Computed values

Formula; Space group; Case; Functional; Remark; Smallest-magnitude principal component of the indium-115 hyperfine interaction [MHz]; Principal ¹¹⁵In hyperfine coupling constant of intermediate magnitude [MHz]; Largest-magnitude principal value of the ¹¹⁵In hyperfine tensor [MHz]
bixbyite In2O3; Ia-3; vacancy of In next to a vacancy of O, charge 0, spin 1/2, on the In site with 6 O at a mean 2.19 Å, about C1 symmetry, nucleus: In with 6 O at 2.13 to 2.24 Å, 4.74 Å from the atom with the most spin; HSE06; "this charge is never the stable one; the isotropic part lacks core polarization"; -21.8; -26.5; -26.8
InGaZnO4; P2/m; Al on Ga's site next to interstitial O, Ga and Zn ordered in rows, charge +1, spin 1/2, about Cs symmetry, nucleus: In with 6 O at 2.13 to 2.36 Å, 2.36 Å from the atom with the most spin; HSE06; the isotropic part lacks core polarization; -12.1; -12.2; -13.9